First-principles data

ordered W$_{0.25}$Mo$_{0.75}$ (100) (No. 225), top layer WMo, then 2 Mo
functional: r²SCAN
work function: 3.92 eV

Nb6RuPd (Pm-3), (100) surface, ending in Nb over Nb2Ru
functional: r²SCAN
work function: 3.90 eV

LaNiCuAl (0001) (No. 160), top layer La, then Cu
functional: r²SCAN
work function: 2.61 eV

O3-sodium titanium disulfide (10-11), top layer half a plane of Na, then S
functional: r²SCAN
work function: 3.16 eV

Mn3Au11 (C2/m), (001) surface, ending in half a plane of Au over Au, Au, Mn, Au, Au, Au and Mn
functional: r²SCAN
work function: 4.81 eV

PuPd (100) (No. 62), top layer Pd, then Pu
functional: r²SCAN
work function: 3.64 eV

IrCuAl$_{2}$ (001) (No. 67), top layer half a plane of Cu, then Al
functional: r²SCAN
work function: 4.50 eV

NiRu$_{3}$Al$_{4}$ (001) (No. 47), top layer NiAl, then Ru
functional: r²SCAN
work function: 4.80 eV

TmAgSi (10-10) (No. 189), top layer Ag, then Si
functional: r²SCAN
work function: 4.18 eV

YGa (010) (No. 63), top layer Y, then Ga
functional: r²SCAN
work function: 2.91 eV

Pt$_{3}$Ge (001) (No. 140), top layer half a plane of Pt, then PtGe
functional: r²SCAN
work function: 5.17 eV

tantalum disilicide (110) (No. 139), top layer TaSi$_{2}$, then TaSi$_{2}$
functional: r²SCAN
work function: 4.01 eV
measured: TaSi2 (P6222): work function 4.71 eV (298 K)

La5Si3 (I4/mcm), (101) surface, ending in half a plane of La over La and Si
functional: r²SCAN
work function: 2.52 eV

Mg$_{2}$Ir$_{5}$GaB$_{2}$ (100) (No. 127), top layer Ir, then Mg
functional: r²SCAN
work function: 4.43 eV

tetragonal monostrontium ruthenate (110) (No. 140), top layer Sr$_{2}$O$_{2}$, then O
functional: r²SCAN
work function: 2.20 eV
measured: SrRuO3 (Pnma): work function 5.3 eV

HoNiAl (P-62m), (11-21) surface, ending in NiAl over Ho
functional: r²SCAN
work function: 4.06 eV

Co$_{3}$Ga$_{2}$Ge (110) (No. 65), top layer Co, then Ga, Co and Ge
functional: r²SCAN
work function: 4.42 eV

BiGe4Te5 (Immm), (013) surface, ending in half a plane of Te over Ge
functional: r²SCAN+rVV10
work function: 4.36 eV

Ba$_{2}$Al$_{7}$Si (001) (No. 115), top layer half a plane of Ba, then Al and AlSi
functional: r²SCAN
work function: 2.56 eV

Zr4Co4Ge7 (I4/mmm), (110) surface, ending in half a plane of Ge over Ge
functional: r²SCAN
work function: 4.78 eV

CaNi$_{2}$Si (10-10) (No. 194), top layer CaNi$_{2}$, then CaNi$_{2}$
functional: r²SCAN
work function: 3.46 eV

Zr4GaN2 (Cmcm), (130) surface, ending in Ga over Zr
functional: r²SCAN
work function: 3.60 eV

Nb$_{2}$CAs MAX phase (10-10) (No. 194), top layer As (out of Nb$_{2}$As), then 2 Nb (out of Nb$_{2}$As) and 2 C
functional: r²SCAN
work function: 4.30 eV

CaPdAl (010) (No. 57), top layer 2 Al, then Ca
functional: r²SCAN
work function: 4.09 eV